1. Pb2Hf7O16 (R-3): HSE theoretical minimum direct band gap 4.926 eV
2. Ga7InTe3Se5 (#156): LDA (remark: doubtful: the gap is so narrow that the bands may be crossed or inverted) theoretical minimum direct band gap 0.084 eV
3. RbZn4P3 (R-3m): B3PW91 theoretical minimum direct band gap 1.786 eV
4. Bi4Sc2Ba3 (#12), (100) plane strained biaxially by +0.75%: evGW0@r²SCAN (remark: doubtful: the step to a band edge, which was taken from another method's bands, may not hold here) theoretical minimum direct band gap 1.339 eV
5. C4H8N2S2 (C2/c), at 2 GPa: HSE06+D3 theoretical minimum direct band gap 5.157 eV
6. C6H6N2O4S (#9), applied [001]–[010] shear of +0.75%: HSE06+D3 theoretical minimum direct band gap 3.921 eV, strain energy 0.002 meV/atom, shearing stress (τ) 0.029 GPa
7. Ba2CdS3 (Pnma), +5.4% shear strain between [100] and [001]: GGA-PBEsol theoretical minimum direct band gap 2.031 eV
8. Zn4MgSSe4 (#160), (10-10) plane strained biaxially by +0.75%: GW (G0W0@r²SCAN) theoretical minimum direct band gap 2.758 eV
9. Na2CsP (#59): GGA-PBEsol theoretical minimum direct band gap 0.444 eV
10. AuNaC2 (#123), +2% biaxial strain in (001), no Poisson relaxation: LDA theoretical minimum direct band gap 1.491 eV
11. C4H5NO4S (P-1), +2% biaxial strain in the (100) plane, other dimensions held: HSE06+D3(BJ) theoretical minimum direct band gap 4.965 eV
12. C6Al2Cl10N2Te4 (P-1): vdW-DF3-opt2 theoretical minimum direct band gap 0.643 eV
13. C5H6N2O5 (#2), (001) plane strained biaxially by +1.2%: r²SCAN+D3(BJ) theoretical minimum direct band gap 2.925 eV
14. Al2In5P5As2 (#44): GGA-PBEsol theoretical minimum direct band gap 0.699 eV
15. C5Cl3MnO5Sn (P21/c), +2% biaxial strain in the (001) plane: r²SCAN theoretical minimum direct band gap 3.871 eV
16. AgNa2AsS4 (#82): LAK theoretical minimum direct band gap 1.815 eV
17. C4H12Br6O4Ta2 (#2), 0.5 GPa: HSE06+D3(BJ) theoretical minimum direct band gap 3.665 eV
18. Sb2SeO6 (#68): HSE theoretical minimum direct band gap 2.745 eV, optical transition energy (median) 7.462 eV
19. AgHgS (Ima2): TPSS theoretical minimum direct band gap 1.158 eV
20. AlWO4 (#12), (100) plane strained biaxially by +2%: LDA theoretical minimum direct band gap 1.071 eV
21. AlIn2GaN4 (#139): HSE (remark: doubtful) theoretical minimum direct band gap 1.920 eV
22. FrInCu2S2 (C2/m): HSE theoretical minimum direct band gap 0.787 eV
23. AgAlO2 (silver aluminate) (#122): HSE theoretical minimum direct band gap 2.643 eV
24. GaAlAu2O4 (#166), lattice parameters set to Ag2AlGaO4 values: GAM theoretical minimum direct band gap 1.789 eV